{"compound": "Ba2MgZn3Bi4", "space_group": "C222", "system": "wavelength: 633, thickness: 10", "method": "r²SCAN+rVV10, for the best-conducting or the mean polarisation", "photon energy for an interband contribution of 1 to the imaginary permittivity (light polarized along the best-conducting direction or polarization-averaged) [eV]": 0.31}